Calculated properties

| formula | space group | theory | result |
|---|---|---|---|
| CaPt6B2 | P6/mmm | r2SCAN meta-GGA | electronic density of states N(EF) with SO coupling 0.28 per eV per atom; SOC-corrected cohesive energy 5.64 eV per atom |
| YPt2Sn | P21/m | r2SCAN meta-GGA | electronic density of states N(EF) with SO coupling 0.37 per eV per atom |
| NbW | P4/nmm | r2SCAN meta-GGA | electronic density of states N(EF) with SO coupling 0.59 per eV per atom; SOC-corrected cohesive energy 7.01 eV per atom |
| YHf2Cu6 | P6/mmm | r2SCAN meta-GGA | electronic density of states N(EF) with SO coupling 0.60 per eV per atom; SOC-corrected cohesive energy 4.51 eV per atom |
| LaIr2Si | I41/amd | r2SCAN meta-GGA | electronic density of states N(EF) with SO coupling 0.36 per eV per atom; SOC-corrected cohesive energy 6.37 eV per atom |
| Ba2Ag5Sn3 | Ibam | r2SCAN meta-GGA | electronic density of states N(EF) with SO coupling 0.43 per eV per atom |
| Ta3V8Sn | P3m1 | r2SCAN meta-GGA | electronic density of states N(EF) with SO coupling 0.90 per eV per atom |
| KTl2NpCl8 | P2/m | r2SCAN+rVV10 | electronic density of states N(EF) with SO coupling 0.10 per eV per atom |